First-principles data

monoclinic indium gallium zinc oxide (P2/m), nitrogen–nitrogen complex (N_O–N_O), with its cations ordered, in its lowest form at each charge
functional: DFT-HSE06
remark: the pair may not be bound; not checked against measurements
charge-state transition level (2-/1-) referenced to the VBM: 2.35 eV
pressure dependence of the (-1/-2) level above EV, d(ET − EV)/dP: -8 meV/GPa
linear pressure coefficient of E_CBM − ε(-1/-2): 31 meV/GPa

wurtzite aluminium nitride, nitrogen-on-aluminum antisite, net spin 2 μB at charge -2 and 1 μB at charge -3, in a metastable form at charge -3
functional: DD-r2SCAN
charge-state transition level (3-/2-) referenced to the VBM: 4.67 eV
charge-state transition level (3-/2-) under the CBM: 1.98 eV

wurtzite indium(III) nitride, chromium-on-indium substitution
functional: DFT-HSE06
remark: an unsure finite-size correction; less sure for a partly filled d or f shell; a charge may not be stable; this method missed its lab check
charge-state transition level (1+/2+) referenced to the VBM: 0.01 eV
charge-state transition level (1+/2+) under the CBM: 0.67 eV

W on Hf's site in free-standing monolayer 1T-HfS2
functional: DFT-HSE06
remark: such values missed their lab check
charge-state transition level (1+/2+) referenced to the VBM: 0.23 eV
charge-state transition level (1+/2+) under the CBM: 1.95 eV
absolute (+2/+1) transition level (vacuum level = 0): -6.83 eV
charge-state transition level (0/1+) referenced to the VBM: 0.78 eV
charge-state transition level (0/1+) under the CBM: 1.41 eV
absolute (+1/0) transition level (vacuum level = 0): -6.28 eV

monoclinic ZrO2 (P21/c), interstitial H, net spin 1 μB at charge 0 and 0 μB at charge -1, in a metastable form at charge 0
functional: DFT-r2SCAN
remark: one charge is never the lowest (negative U); this method missed its lab check
charge-state transition level (1-/0) referenced to the VBM: 1.89 eV
charge-state transition level (1-/0) under the CBM: 2.26 eV

interstitial oxygen in amorphous indium gallium oxide (In:Ga = 1:2), at a site where it rests at charge 0 as a peroxide ion, with O bonded to Ga at 1.95 Å, In at 2.36 Å, and O bonded to Ga at 1.91 Å, In at 2.17 Å
functional: DFT-HSE06
remark: a learned potential made the glass; not checked against measurements, and a related check on crystals missed; one site in one model; includes a lasting rearrangement of the glass
charge-state transition level (2-/0) referenced to the VBM: 1.45 eV

monoclinic HfO2 (P21/c), N on O's site next to interstitial H, on the O site with 3 Hf neighbours at a mean 2.08 Å, net spin 1 μB at charge +3 and 0 μB at charge +2, in a metastable form at charge +2
functional: DFT-HSE06
remark: one charge is never the lowest (negative U); it has rearranged away from the named sites; the pair isn't bound at some charges
charge-state transition level (2+/3+) referenced to the VBM: 1.94 eV
charge-state transition level (2+/3+) under the CBM: 3.78 eV

zinc-blende InP (F-43m), Bi on In's site
functional: DD-RSH-CAM
remark: spin-orbit coupling matters here, and is left out
charge-state transition level (1+/2+) referenced to the VBM: 0.40 eV
charge-state transition level (1+/2+) under the CBM: 1.05 eV
charge-state transition level (0/1+) referenced to the VBM: 0.87 eV
charge-state transition level (0/1+) under the CBM: 0.58 eV

Rh_i in a-SiCN:H ([H] = 39 at.%), mean over cells' lowest sites
functional: DFT-r2SCAN
remark: not checked against measurements; the glass is a bond-switching model
charge-state transition level (0/1+) referenced to the VBM: 1.69 eV
charge-state transition level (1-/0) referenced to the VBM: 1.88 eV

ordered inverse spinel dizinc stannate (P4_122), gadolinium-on-zinc substitution, on the 4c site with 4 O neighbours at a mean 1.99 Å
functional: DD-RSH-CAM + a hydrogenic model with r2SCAN's band mass
remark: the host's gap may be too wide; this method missed its lab check; 4f levels left out
charge-state transition level (0/1+) referenced to the VBM: 4.75 eV
charge-state transition level (0/1+) under the CBM: 0.03 eV

(CH)_S in free-standing monolayer 2H-MoS2
functional: DFT-HSE06
remark: depends on the cell's size; such values missed their lab check
charge-state transition level (0/1+) referenced to the VBM: -0.23 eV
charge-state transition level (0/1+) under the CBM: 2.46 eV
absolute (+1/0) transition level (vacuum level = 0): -6.61 eV

4H-SiC (P63mc), Gd on C's site, on the 2a site with 4 Si neighbours at a mean 1.89 Å
functional: r2SCAN with HSE06 band edges
remark: an unsure finite-size correction; the host's gap may be too narrow; this method missed its lab check; 4f levels left out
charge-state transition level (3+/4+) referenced to the VBM: 0.71 eV
charge-state transition level (3+/4+) under the CBM: 2.43 eV
charge-state transition level (2+/3+) referenced to the VBM: 1.30 eV
charge-state transition level (2+/3+) under the CBM: 1.84 eV

monolayer penta-PdS2 (free-standing) containing Ni_Pd
functional: DFT-HSE06
remark: such values missed their lab check
charge-state transition level (1-/0) referenced to the VBM: 2.29 eV
charge-state transition level (1-/0) under the CBM: -0.10 eV
absolute (0/-1) transition level (vacuum level = 0): -3.91 eV

alpha-aluminium oxide, phosphorus-on-oxygen substitution, net spin 0 μB at charge +3 and 1 μB at charge +2, in a metastable form at charge +3
functional: DD-r2SCAN
remark: it has rearranged away from the named sites; one charge is never the lowest (negative U)
charge-state transition level (2+/3+) referenced to the VBM: 4.24 eV
charge-state transition level (2+/3+) under the CBM: 5.90 eV

2H-molybdenum(IV) telluride (P6_3/mmc), rhenium-on-molybdenum substitution
functional: r2SCAN+rVV10 with HSE06 band edges
remark: spin-orbit coupling matters here, and is left out; less sure for a partly filled d or f shell
charge-state transition level (0/1+) referenced to the VBM: 0.92 eV
charge-state transition level (0/1+) under the CBM: 0.27 eV

Ti_ad on free-standing puckered single-layer GeS
functional: r2SCAN+rVV10
remark: the same atoms are lower as another defect; such values missed their lab check
charge-state transition level (1-/0) referenced to the VBM: 2.06 eV
charge-state transition level (1-/0) under the CBM: -0.08 eV
absolute (0/-1) transition level (vacuum level = 0): -3.28 eV

interstitial N inside the layer in free-standing monolayer MoSi2N4
functional: DFT-HSE06
remark: the same atoms are lower as another defect; such values missed their lab check
charge-state transition level (0/1+) referenced to the VBM: 0.28 eV
charge-state transition level (0/1+) under the CBM: 2.00 eV
absolute (+1/0) transition level (vacuum level = 0): -5.51 eV
charge-state transition level (1-/0) referenced to the VBM: 1.08 eV
charge-state transition level (1-/0) under the CBM: 1.20 eV
absolute (0/-1) transition level (vacuum level = 0): -4.71 eV

alpha-germanium, substitutional silver impurity
functional: DFT-HSE06
remark: an unsure finite-size correction; spin-orbit coupling matters here, and is left out; less sure for a partly filled d or f shell; a charge may not be stable; this method missed its lab check
charge-state transition level (0/1+) referenced to the VBM: 0.07 eV
charge-state transition level (0/1+) under the CBM: 0.69 eV
charge-state transition level (2-/1-) referenced to the VBM: 0.61 eV
charge-state transition level (2-/1-) under the CBM: 0.15 eV
lab value: Ge (Fd-3m): defect level above the valence band 0.035 eV (for Ag, donor, substitutional, DLTS), defect level below the conduction band 0.28 eV (for Ag, acceptor, second of three levels), defect level below the conduction band 0.302 eV (for Ag, acceptor, -/2-, substitutional, not corrected for capture barrier, DLTS)

single F atom adsorbed on a suspended 2H-WSe2 monolayer
functional: dielectric-dependent range-separated hybrid r2SCAN
remark: such values missed their lab check
charge-state transition level (0/1+) referenced to the VBM: 0.38 eV
charge-state transition level (0/1+) under the CBM: 2.20 eV
absolute (+1/0) transition level (vacuum level = 0): -5.39 eV
charge-state transition level (1-/0) referenced to the VBM: 0.99 eV
charge-state transition level (1-/0) under the CBM: 1.59 eV
absolute (0/-1) transition level (vacuum level = 0): -4.78 eV

cubic calcium difluoride (Fm-3m), silicon-on-calcium substitution
functional: r2SCAN with HSE06 band edges
remark: a charge may not be stable; an unsure finite-size correction; the host's gap may be too narrow
charge-state transition level (4-/3-) referenced to the VBM: 9.19 eV
charge-state transition level (4-/3-) under the CBM: 0.26 eV

anatase titania, potassium interstitial
functional: HSE06 + a hydrogenic model with r2SCAN's band mass
remark: a lower state may be missing; the host's gap is unsure; this method missed its lab check
charge-state transition level (0/1+) referenced to the VBM: 3.68 eV
charge-state transition level (0/1+) under the CBM: 0.00 eV

interstitial Ru atom in organosilicate glass (SiCOH) with one methyl per three Si atoms, mean over cells' lowest sites
functional: r2SCAN+rVV10 on r2SCAN geometries
remark: not checked against measurements; the glass is a bond-switching model
charge-state transition level (1+/2+) referenced to the VBM: 1.17 eV
charge-state transition level (0/1+) referenced to the VBM: 2.55 eV
charge-state transition level (1-/0) referenced to the VBM: 4.93 eV

ferroelectric lithium metatantalate (R3c), aluminum-on-tantalum substitution
functional: r2SCAN with HSE06 band edges
remark: a charge may not be stable; the host's gap is unsure; the carriers probably lie mostly on the host's atoms
charge-state transition level (2+/3+) referenced to the VBM: 0.97 eV
charge-state transition level (2+/3+) under the CBM: 4.46 eV
charge-state transition level (1+/2+) referenced to the VBM: 1.12 eV
charge-state transition level (1+/2+) under the CBM: 4.31 eV

vacancy of Zr in free-standing monolayer ZrNCl (β)
functional: DFT-HSE06
remark: such values missed their lab check
charge-state transition level (1+/2+) referenced to the VBM: 0.60 eV
charge-state transition level (1+/2+) under the CBM: 2.29 eV
absolute (+2/+1) transition level (vacuum level = 0): -6.82 eV
charge-state transition level (0/1+) referenced to the VBM: 1.02 eV
charge-state transition level (0/1+) under the CBM: 1.87 eV
absolute (+1/0) transition level (vacuum level = 0): -6.41 eV